Simulation summary

[DFT-HSE06] Ga dangling bond with three N back-bonds plus an added F atom near the interface between Si3N4 and the polar faces of Al0.25Ga0.75N, site in Al0.25Ga0.75N, distance to interface 1 = 0.6 Å, Al0.25Ga0.75N(0001) metal face next to Si3N4 (remark: one site in one model; a metastable level; the glass itself may hold the carrier; a lower structure may be missing; the passivant also bonds to other atoms; involves a charge at which the stack's own anions bond to each other; the carrier is trapped on other atoms nearby; this method missed its lab check): Fermi level position above the Al0.25Ga0.75N VBM where the stable charge state changes between +2 and +1 = 0.61 eV